* AuLa₂MnN in P4/mmm, neutral point defect V_{N}, 30-atom cell: PBEsol+DMFT largest lasting moment of a d shell in the paramagnet 3.844 μB, largest instantaneous moment of a d shell 3.948 μB
* Cd₂Rb₂SSe₂(110) slab in C2/m, 4.1 Å film: hybrid DFT (HSE06) surface energy 0.25 J/m²
* Ba2SrPd in Immm, (010) surface, 12.1 Å film: SG4 work function 2.21 eV
* AgMg₂Sc₃ in P4/mmm: MACE-MPA-0 (machine-learned potential) volume 22.2 Å³ per atom